Calculated properties

LuScAl2O6 (space group R3) / DFT-r2SCAN / highest phonon frequency at q = 0 for the cell used in the calculation 740.5 cm^-1 / enthalpy of mixing ΔH_mix from the R3 end members LuSc3O6 and LuAl3O6 -21.34 meV atom⁻¹
GeN (space group Pnnm) / DFT-PBEsol / highest phonon frequency at q = 0 for the cell used in the calculation 841.4 cm^-1
GeC2Si5 (space group I-4) / DFT-HSE06 / highest phonon frequency at q = 0 for the cell used in the calculation 728.2 cm^-1 / enthalpy of mixing ΔH_mix from the I-42m end members Ge3Si5 and C3Si5 53.79 meV atom⁻¹
ordered CaSn2Se2.5S0.5 (space group Cmmm) / DFT-r2SCAN / highest phonon frequency at q = 0 for the cell used in the calculation 199.3 cm^-1 / enthalpy of mixing ΔH_mix from the I4/mmm end members CaSn2S3 and CaSn2Se3 0.103 meV atom⁻¹
LaCo2Ge2 (space group I4/mmm) / PET-OMat-S (machine-learned potential) / highest phonon frequency at q = 0 for the cell used in the calculation 270.9 cm^-1
VRhPtZn (space group I-4m2) / SevenNet-0 (machine-learned potential) / highest phonon frequency at q = 0 for the cell used in the calculation 235.7 cm^-1
BaSrCaSiCl2 (space group Imm2) / DFT-PBEsol (remark: doubtful: it relaxed to a cell whose proportions differ from the given one's by over 8%) / highest phonon frequency at q = 0 for the cell used in the calculation 273.2 cm^-1 / enthalpy of mixing ΔH_mix from the Immm end members Ba2SrSiCl2 and SrCa2SiCl2 18.77 meV atom⁻¹
NbWMoFe (space group Imm2) / SevenNet-0 (machine-learned potential) / highest phonon frequency at q = 0 for the cell used in the calculation 231.8 cm^-1
RuGa3 (space group P42/mnm) / DFT-PBEsol / highest phonon frequency at q = 0 for the cell used in the calculation 316.2 cm^-1
Sr3Zn3BiAs2H3 (space group R3) / DFT-HSE06 / highest phonon frequency at q = 0 for the cell used in the calculation 1224 cm^-1 / enthalpy of mixing ΔH_mix from the P3m1 end members SrZnBiH and SrZnAsH 8.921 meV atom⁻¹
CsRb3TeSe (space group I212121) / DFT-HSE06 / highest phonon frequency at q = 0 for the cell used in the calculation 94.01 cm^-1 / enthalpy of mixing ΔH_mix from the P-4m2 end members CsRb3Te2 and CsRb3Se2 5.745 meV atom⁻¹
ordered HfSi0.5Ge0.5O4 (space group I-4m2) / r²SCAN+D3(BJ) / highest phonon frequency at q = 0 for the cell used in the calculation 995.5 cm^-1 / enthalpy of mixing ΔH_mix from the I41/amd end members HfSiO4 and HfGeO4 6.590 meV atom⁻¹